In experiments on Ni2GeO4 (Fd-3m), the ordered moment is 2.2 μB (cubic, for Ni, 4.2 K). With PBEsol+SOC, we obtain for Ni2GeO4 (space group Fd-3m) a highest spin moment of any atom of 1.542 μB and a largest magnitude of the atomic orbital moment μL of 0.150 μB. With HISS, we obtain for Sr2Ir2O7 (space group Fd-3m) a highest spin moment of any atom of 1.066 μB. With optB88-vdW, we obtain for Mn2SrF6 (10-11) (space group P-31m) (7.0 Å thick layer) a highest spin moment of any atom of 4.616 μB. With DFT-HSE06, we obtain for Mn2Se3 (space group R-3) a highest spin moment of any atom of 4.123 μB. With LDA+U, we obtain for a two-dimensional crystal of PuBr3 (space group Cmcm) (2 layers thick) a highest spin moment of any atom of 5.099 μB. Calculations on ZnCoHfSc (space group P4mm) with DFT-r2SCAN (remark: doubtful) yield a highest spin moment of any atom of 1.439 μB. Calculations on MnSe (11-20) (space group P63/mmc) (9.4 Å thick layer) with DFT-HSE06 (remark: not the ground state) yield a highest spin moment of any atom of 4.413 μB. With HISS, we obtain for MoCuO4 (110) (space group Cmcm) (4.8 Å thick layer) a highest spin moment of any atom of 0.781 μB. With r²SCAN+D3(BJ)-ATM, we obtain for Ga8Ba4PSe15 (space group P2) a highest spin moment of any atom of 0.453 μB. Calculations on a substitutional N impurity at the O site (3-fold site) in H2PbAlO2F3 (space group P-1) (on 1 of 8 sublattice sites) with DFT-PBEsol (remark: doubtful: the result may have an error that comes from the set-up or the analysis) yield a highest spin moment of any atom of 0.215 μB. With DFT-PBEsol, we obtain for MnLa2MgO6 (space group R-3) a highest spin moment of any atom of 2.464 μB. With DFT-r2SCAN, we obtain for Ga3CuEu (100) (space group I4mm) (8.4 Å thick layer) (remark: not the ground state) a highest spin moment of any atom of 6.922 μB.